crystal & space group & theory & energy of formation [eV per atom] \\
\hline
MgNb$_2$Rh$_3$ & P4/mmm, #123 & DFT-r2SCAN & -0.49 \\
TaZrCrRu & P4mm, #99 & BEEF-vdW & -0.26 \\
Ca2ScWO6 & C2/m & DFT-PBEsol & -2.95 \\
Ca$_2$SnSe$_2$S$_2$ & Pbam, #55 & DFT-r2SCAN & -1.57 \\
IrIn$_2$ & Fm$\bar{3}$m, #225 & vdW-DF-C09 & -0.06 \\
Ge$_3$As$_4$ & I$\bar{4}$3d, #220 & PET-OMat-S (machine-learned potential) & 0.17 \\
In$_5$GaAs$_4$Sb$_2$ & C222, #21 & DFT-HSE06 & -0.30 \\
TiW$_2$Ru$_5$Al$_2$ & P4/mmm, #123 & DFT-PBEsol & -0.40 \\
TlCdPCl6 & P312 & DFT-PBEsol & -0.85 \\
CuAl2-type CuIn$_2$ & - & DFT-r2SCAN & -0.02 \\
Ca$_2$LaNbO$_6$ & I4/m, #87 & DFT-r2SCAN & -3.16 \\
Rh$_3$Pt & I4/mmm, #139 & DFT-HSE06 & -0.02 \\